Crystal  Space group  Case  Theory  Result
YIrAl₄Si₂  No. 123  iridium-site nickel (Ni_Ir), substituted fraction x = 1/4  r2SCAN  lattice constant a 4.152 Å; lattice parameter c 8.099 Å; average bond length at the dopant site (8 nearest neighbors) 2.425 Å; atomic volume change ΔΩ/Ω_0 -1.196 %
Fe3Pd4Co  I4/mmm  -  PBEsol  lattice constant a 3.751 Å; lattice parameter c 14.87 Å; theoretical density 10.35 g/cm^3; average distance from each atom to its closest neighbor 2.637 Å; mean separation ⟨d⟩ between cobalt and its 12 closest neighbors 2.641 Å
WMoS₂Se₂  No. 156  -  r2SCAN+D3(BJ)  lattice constant a 3.233 Å; lattice parameter c 12.67 Å
Rb₄CdZnSn₂  No. 12  cadmium-site indium (In_Cd), In doping level: 25%  r2SCAN  lattice constant a 8.736 Å; b-axis lattice constant 11.38 Å; lattice parameter c 6.514 Å; average bond length at the dopant site (2 nearest neighbors) 2.767 Å; atomic volume change ΔΩ/Ω_0 -0.747 %
PbTi₃O₇  No. 11  -  HSE06  lattice constant a 6.598 Å; b-axis lattice constant 3.793 Å; lattice parameter c 10.76 Å
Mg4Cd4Se5Te3  Pm  In substituting for Mg (site 2 of 4), 1 in 8  r2SCAN  lattice constant a 7.600 Å; b-axis lattice constant 4.441 Å; lattice parameter c 14.42 Å; average bond length at the dopant site (4 nearest neighbors) 2.814 Å; atomic volume change ΔΩ/Ω_0 1.403 %
moganite (silica)  No. 15  silicon-site zinc (Zn_Si) (site 2 of 2), substituted fraction x = 1/18  r2SCAN  lattice constant a 13.89 Å; b-axis lattice constant 4.915 Å; lattice parameter c 8.729 Å; average bond length at the dopant site (4 nearest neighbors) 1.849 Å; atomic volume change ΔΩ/Ω_0 1.677 %
FePd2Cu  I4/mmm  -  PBEsol  lattice constant a 3.879 Å; lattice parameter c 7.002 Å; theoretical density 10.47 g/cm^3; average distance from each atom to its closest neighbor 2.612 Å; minimum interatomic distance 2.612 Å
SrCo₆S₈  No. 148  -  r2SCAN  lattice constant a 8.729 Å; lattice parameter c 10.78 Å
AlZrTe  No. 129  -  r2SCAN  lattice constant a 4.593 Å; lattice parameter c 6.554 Å; theoretical density 5.904 g/cm^3; average distance from each atom to its closest neighbor 2.786 Å; mean separation ⟨d⟩ between tellurium and its 9 closest neighbors 3.103 Å
In₈P₃As₂Sb₃  No. 8  phosphorus-site silicon (Si_P) (site 1 of 3), substituted fraction x = 1/9  r2SCAN  lattice constant a 7.558 Å; b-axis lattice constant 4.369 Å; lattice parameter c 29.07 Å; average bond length at the dopant site (4 nearest neighbors) 2.589 Å; atomic volume change ΔΩ/Ω_0 0.076 %
ZrPtGa  P-62m  -  r2SCAN  lattice constant a 7.127 Å; lattice parameter c 3.600 Å; theoretical density 11.20 g/cm^3; average distance from each atom to its closest neighbor 2.690 Å; mean separation ⟨d⟩ between gallium and its 4 closest neighbors 2.631 Å